Simulation summary

According to LDA, trigonal ordered In<sub>0.75</sub>Ga<sub>0.25</sub>Se<sub>0.5</sub>S<sub>0.5</sub> (P3m1) has an E<sub>form</sub> of -0.56 eV per atom.
According to WC, the (11-20) surface of rhombohedral Ga<sub>2</sub>CO (R3m) (film 8.2 angstroms in thickness) has a valence band maximum below the vacuum level of 4.88 eV.
At the GGA-PBEsol level, the (001) surface of monoclinic ordered NiGe<sub>0.5</sub>Si<sub>0.5</sub> (P2<sub>1</sub>) (film 9.2 angstroms in thickness) shows a surface formation energy of 0.97 J/m2.
According to revPBE, hexagonal VTaC<sub>2</sub> (P-6) has an average DOS within approximately ±0.4 eV of the Fermi level of 0.565 states/eV per atom.
At the PET-OMAD-S (machine-learned potential) level, orthorhombic ordered TaAs<sub>0.5</sub>P<sub>0.5</sub> (Amm2) shows a bulk modulus B of 182 GPa.
At the GGA-PBE level, the (11-20) surface of trigonal ordered Cd<sub>0.25</sub>Hg<sub>0.25</sub>Zn<sub>0.5</sub>S (P3m1) (film 5.9 angstroms in thickness) (remark: doubtful: it includes the strain energy of another functional's geometry) shows a surface formation energy of 0.34 J/m2.
At the r2SCAN+SOC level, the (11-20) surface of rhombohedral ZnSiSb<sub>2</sub> (R3m) (film 10.7 angstroms in thickness) (remark: doubtful: it includes the strain energy of another functional's geometry) shows a surface formation energy of 0.50 J/m2.
According to GGA-PBEsol, a neutral Te interstitial in CdMnTe2 (Cm) (32-atom cell, from the pure elements) has a defect formation enthalpy ΔH<sub>f</sub> of 1.10 eV.
According to r2SCAN+D4, a neutral vacant Ba site (site 1 of 2) in tetragonal ordered Ba<sub>0.75</sub>Ca<sub>0.25</sub>FCl (I4mm) (24 atoms per supercell, pure elements as reference) has a defect formation enthalpy ΔH<sub>f</sub> of 10.34 eV.
According to GGA-PBEsol, orthorhombic AgAuPb<sub>8</sub> (C222) has a calculated density of 11.56 g cm⁻³, a mean NN distance of 2.935 Å, a cell parameter a of 6.884 Å, a b-axis length of 12.07 Å, a unit cell dimension c of 6.787 Å and a mean bond length at the Au site for 8-fold coordination of 2.959 Å.
At the LDA level, the (100) surface of CaMnZn2 (P4/nmm) (4.0 Å film) (remark: doubtful: it includes the strain energy of another functional's geometry) shows a surface formation energy of 1.24 J/m2.
At the SCAN level, neutral O at an interstitial site in monoclinic AuSn<sub>4</sub> (C2/c) (30-atom cell, Au-rich growth conditions) (remark: doubtful: it includes the strain energy of another functional's geometry) shows a defect formation enthalpy ΔH<sub>f</sub> of -2.14 eV.
At the PET-OMat-S (machine-learned potential) level, a neutral vacant Cu site in orthorhombic AgCuAl (Imm2) (27 atoms per supercell, pure elements as reference) (remark: doubtful) shows a defect formation enthalpy ΔH<sub>f</sub> of 0.36 eV.
At the GGA-PBEsol level, Cd4S2SeTe (Cm) shows a bulk modulus B of 52 GPa.
According to GGA-PBEsol, a (010)-oriented slab of ordered Cs<sub>0.5</sub>Rb<sub>0.5</sub> (thickness t ≈ 13 Å (ordered-cell indices), Na substitution at the outermost Cs sites) has a mean NN distance of 4.457 Å, a distance between the outermost atomic planes of 7.948 Å and a substituent–host NN distance in the slab of 4.266 Å.
According to LDA, a (110) film of PtNi2 (about 8 Å thick ({100} on the underlying cubic axes), with Fe for the outermost Pt) has an average DOS within approximately ±0.2 eV of the Fermi level of 1.200 states/eV per atom, a degree of spin polarisation around E<sub>F</sub> of -58.65 % and a max. atomic spin moment m<sub>s</sub> of 3.002 μ_B.